Computed values

optB88-vdW on rev-vdW-DF2 geometries run on hydroxylated wurtzite ZnO(0001), with 5.6 bridging OH per nm², ordered monolayer of the aminosilane C10H17NSi (O-H* + R-SiMe2(NMe2) → O-SiMe2R* + HNMe2, R = phenyl), 2.77 molecules per nm², 2 per cell (remark: this kind of calculation missed its lab check; the polar slab has an unscreened field; such changes were mostly too negative; includes a rearrangement of the surface) finished: Φ_coated − Φ_uncoated (step in E_vac at zero band bending) = 1.18 eV
rev-vdW-DF2 run on pristine Rh(111), ordered monolayer of the phosphonic acid C18H39O3P (R-PO(OH)2 → RPO3* + H2, R = octadecyl), 4.6 molecules per nm², 2 per cell (remark: this kind of calculation missed its lab check; such changes were mostly too negative) finished: work function change upon coating = -1.14 eV